First-principles data

Formula	Space group	Method	Calculated band-gap energy [eV]
KBiF6	R-3m	HSE06 hybrid DFT	4.98